Crystal & Case & Theory & Remark & Spin-up minus spin-down s-electron count in the atomic PAW sphere [electrons] & p-electron spin moment of the atom within its PAW sphere [electrons] \\
\hline
low-density non-crystalline InGaZnO₄ (mass density 5.53 g/cm³) & O atom (neighbours Ga at 1.88 Å (which has 4 O), Zn at 2.02 Å (4 O), Zn at 2.04 Å (4 O), In at 2.23 Å (3 O); 4.66 Å from the defect) at an O vacancy holding one H (charge 0; as H on metal; the missing O was bonded to 3 In and 1 Ga; nearest metals Ga at 1.9 Å, In at 2.6 Å, In at 2.6 Å, In at 3.2 Å and Ga at 3.2 Å) & LAK on r2SCAN geometries & a learned potential made the glass; this form is never the stable one in HSE06 & 0.006 & 0.070 \\